Q: What does r2SCAN give for two H trapped at one O vacancy in amorphous InGaZnO4 (avg. over sites) (remark: a learned potential made the glass; not checked against measurements; the RPA puts such levels lower in energy; some of its traps are shallow in r2SCAN, and may ionise in a larger cell)?
A: The (+2/0) thermodynamic transition level below the conduction band edge is -0.75 eV and the E_CBM − ε(+2/0), with any energy-lowering hop made in each charge state is -0.67 eV.